DFT results

Task: estimate the B3LYP-D4/C-PCM result for the third transition state in the aqueous cleavage of the In-N bond of [In(OH)3-NH2]⁻ (a cluster model of InN in an alkali) by HF2⁻ (3 further explicit waters, etchant at 1 mol/L, a path on which the metal first binds the new group; at this point: In-N breaks) (remark: continuum solvation is poor at so high a charge).
Answer: In–N_LG distance (LG: leaving group) 2.838 Å and imaginary frequency magnitude 116 cm⁻¹

Task: estimate the B3LYP-D4/C-PCM result for the second transition state in the aqueous cleavage of the In-N bond of [In(OH)3-NH2]⁻ (a cluster model of InN in an alkali) by HF with H3O⁺ (3 further explicit waters, etchant at 1 mol/L, its parts already together, a path on which the metal first binds the new group; at this point: In-N breaks).
Answer: In–N_LG distance (LG: leaving group) 3.118 Å and imaginary frequency magnitude 123 cm⁻¹

Q: What does B3LYP-D4/C-PCM give for the second transition state in the aqueous cleavage of the In-N bond of InCl2(H2O)-NH2 (a cluster model of InN) by H3PO4 (3 further explicit waters, etchant at 1 mol/L, a path on which the metal first binds the new group; at this point: In-N breaks)?
A: The In–N_LG distance (LG: leaving group) is 3.052 Å and the imaginary frequency magnitude is 146 cm⁻¹.

Q: What does ωB97X-D3(BJ) give for In(CH₃)₃ + SiH₃N(CH₃)₂ → In(N(CH₃)₂)(CH₃)₂ + SiH₃CH₃ (ligand exchange, gas phase)?
A: The length of the newly formed In–N bond in the first product is 2.02 Å, the Mayer's bond order for the new indium-nitrogen bond in the first-listed product is 0.99, the partial atomic charge (Hirshfeld) on In in product 1 is 0.60 e, the new Si–C bond length in the second product is 1.87 Å, the Mayer bond order of the second product's new silicon–carbon bond is 1.10 and the Hirshfeld atomic charge of Si in the second reaction product is 0.31 e.